Calculated properties

compound; space group; case; method; electron affinity [eV]
orthorhombic RuSeTe; Pmn2_1; (100) facet, 9.9 Å slab; BLYP; 4.64